Computed values

corundum (alumina), vacant O site neighboring a vacant O site, charge -1, spin 1/2, about Ci symmetry, nucleus: Al with 3 O at 1.88 to 2.06 Å, with the most spin, mean of 2 alike / HSE06 / quadrupole coupling constant C$_Q$(²⁷Al): -13.6 MHz / η$_{EFG}$: 0.52 / atomic spin population (Voronoi partitioning): 0.186 electrons / atomic s spin population ρ$_s$ (PAW sphere): 0.026 electrons / atomic p spin population ρ$_p$ (PAW sphere): 0.055 electrons / N$_d$↑ − N$_d$↓ in the atom's PAW sphere: 0.016 electrons
wurtzite AlN (space group P63mc), interstitial C, charge +1, spin 1/2, about Cs symmetry, nucleus: Al with 3 N at 1.85 to 1.86 Å and 1 C at 1.95 Å, 2.72 Å from the atom with the most spin, mean of 2 alike / r2SCAN on HSE06 geometries / quadrupole coupling constant C$_Q$(²⁷Al): 9.33 MHz / atomic spin population (Voronoi partitioning): 0.065 electrons